Calculated properties

Crystal  Case  Functional  Remark  Energy of mixing from AlGa5Se6 and AlIn5Se6 as such sheets [meV/atom]
AlIn4GaSe6  nanosheet  DFT (PBE)  doubtful: the cell and its end members may not have kept one structure  -0.851